Simulation summary

At the DFT-PBEsol level, SiGe (space group P3m1) shows a minimum optical phonon frequency ω_min at the Γ point (imaginary modes negative) of 53.21 cm-1.